Computed values

According to r²SCAN, the TiSi2-type TiGe2 (0 1 0) surface (8.5 Å thick film) has an E_surf of 1.31 J m⁻². According to HISS+SOC, the (1 1 0) surface of tin platinum oxide SnPtO4 [#109] (11.6 Å thick film) (remark: doubtful: it includes the strain energy of another functional's geometry) has an E_surf of 1.91 J m⁻². According to GGA-PBEsol, the (1 0 0) surface of Nb7Mo intermetallic [#139] (4.6 Å thick film) has an E_surf of 2.46 J m⁻². At the HSE level, the (11-20) surface of indium telluride In3Te2 [#166] (6.5 Å thick film) (remark: doubtful: it includes the strain energy of another functional's geometry) shows an E_surf of 0.24 J m⁻². According to TM, the (0001) surface of Ta5Mo2 [R-3m] (6.5 Å film) (remark: doubtful: it includes the strain energy of another functional's geometry) has an E_surf of 3.87 J m⁻². According to PET-OMat-S (machine-learned potential), the Hg2MgSSe2 (0 1 0) surface [#36] (7.3 Å thick film) has an E_surf of 0.21 J m⁻². At the r²SCAN level, the (100) surface of NiCu5 [C2/m] (15.0 Å film) shows an E_surf of 1.82 J m⁻². At the DFT-LDA level, the (11-20) surface of AlGeO3 [P-31m] (9.7 Å film) (remark: doubtful: it includes the strain energy of another functional's geometry) shows an E_surf of 1.65 J m⁻². At the r²SCAN level, the (0001) surface of hcp Ca [P63/mmc] (16.0 Å film) shows an E_surf of 0.50 J m⁻². According to GGA-PBEsol, the (1 0 0) surface of hafnium molybdenum silicide Hf2Mo3Si4 [#14] (12.5 Å thick film) has an E_surf of 2.20 J m⁻². At the SevenNet-l3i5 (machine-learned potential) level, the (1 0 0) surface of titanium carbide Ti2C [#62] (9.9 Å thick film) shows an E_surf of 2.03 J m⁻². At the HISS level, the (1 0 0) surface of barium yttrium nickel oxide BaY2NiO5 [#71] (7.5 Å thick film) (remark: not the ground state; doubtful: it includes the strain energy of another functional's geometry) shows an E_surf of 1.29 J m⁻².